Simulation summary

Formula; Space group; Method; Atomic volume [Å3/atom]
HfZrAuCu; Cmm2; hybrid DFT (HSE06); 18.5